Simulation summary

Calculations on monoclinic Bi2RuTiO6 in C2/m with TPSS yield a density of states within about 0.2 eV of the Fermi level of 0.353 states/eV per atom.

Calculations on CaInPb in P63/mmc (at 2 GPa) with GGA-PBEsol yield a volume of 26.6 Å³/atom.

With evGW@r²SCAN, we obtain for Nb2MoO8 in Cmm2 (at 7.5 GPa) a calculated smallest direct gap of 3.443 eV.

With r²SCAN+D3(BJ), we obtain for rhombohedral Ge2S3H2 in R-3 (+1.5% equibiaxial strain in (0001)) a calculated band gap of 2.72 eV.

Calculations on monoclinic TiSn3S4Se4 in Pm with r²SCAN+rVV10 yield an energy of formation of -0.69 eV/atom.

With r²SCAN, we obtain for tetragonal WMn2Ge in P4/mmm (+2.25% equibiaxial strain in (001)) a lattice constant a of 3.043 Å, a lattice constant c of 5.589 Å, a density of 11.76 g/cm³, a mean distance to the nearest neighbour of 2.560 Å, a shortest distance from Mn to its first shell of neighbours of 2.555 Å and a longest distance from Mn to its first shell of neighbours of 3.043 Å.

Calculations on tetragonal Li2TlGaSe4 in I-42m with PET-MAD-S 1.6 (machine-learned potential) (remark: without LO-TO splitting) yield a top optical phonon of 355 cm-1.

With optPBE-vdW, we obtain for Mo2Ga2C in P63/mmc an energy of formation of -0.17 eV/atom.